DFT results

NbZr₂CN₂ (I4mm), fixed HfZr₂CN₂ cell by PBEsol+DMFT -> largest screened d-shell local moment in the paramagnetic phase 0.105 μB, maximum equal-time d-shell moment 1.624 μB, quasiparticle mass enhancement 1/Z 1.067
Nb₂VCu (Ama2) by PBEsol+DMFT -> largest screened d-shell local moment in the paramagnetic phase 0.729 μB, maximum equal-time d-shell moment 2.022 μB, quasiparticle mass enhancement 1/Z 1.441